DFT results

* Ca segregated at the Σ3 (111)[1-10] symmetric tilt grain boundary in fcc Cu, 1 solute atom per 0.66 nm²: DFT-r2SCAN (remark: only its sign was checked against measurements) Rice-Wang change in the work of separation per solute atom (negative if embrittling) (solute at its most stable site on either fracture surface) -2.50 eV, change in the work of separation per area (solute at its most stable site on either fracture surface) -0.60 J/m²
* Mn at the Σ5 (001) twist boundary in body-centred cubic Mo, 1 solute atom per 0.99 nm²: DFT-r2SCAN (remark: only its sign was checked against measurements) Rice-Wang change in the work of separation per solute atom (negative if embrittling) (solute left where the cleavage finds it) -0.43 eV, change in the work of separation per area (solute left where the cleavage finds it) -0.07 J/m²
* Ti at the coincidence interface of Ir(111) with N-terminated TiN(111), one solute atom per 1.02 nm², matched at 16:13 surface cells, rotated by 13.9°, TiN strained by 0.8% and 0.8%: DFT-r2SCAN (remark: this method missed its lab check; an idealized interface, with no sites tried inside the TiN) Rice-Wang change in the work of separation per solute atom (negative if embrittling) (solute on the Ir fracture surface) 0.45 eV, change in the work of separation per area (solute on the Ir fracture surface) 0.07 J/m²